Simulation summary

compound; space group; method; calculated minimum direct band gap [eV]
Mg2 O3 Zn1; #9; r2SCAN; 3.030